DFT results

| compound | space group | case | theory | remark | result |
|---|---|---|---|---|---|
| m-ZrO2 | - | cadmium substitutional on zirconium, N↑ − N↓ equivalent to 1 μB at q = +1 and 0 μB at q = 0 | HSE06 | the same atoms are lower as another defect; the host also self-traps holes; such energies were too low in their lab check | vertical photoionization energy (hole release from charge +1) 1.96 eV |
| 4H-SiC | P63mc | Cl on C's site next to Ga on Si's site, 4H polytype, charge 0, Cs symmetry, atom: the defect's Cl, with 3 Si and 1 Ga as neighbours | HSE06 at r2SCAN's lattice | - | single-atom (Einstein) wavenumber (stiffest axis, with all other atoms held, 96-site cell, one k-point) 309 cm-1 |